- Fe3CoAl2In2 (P4mm), 2 + 2 superlattice: SevenNet-l3i5 (machine-learned potential) elastic Debye temperature 405.4 K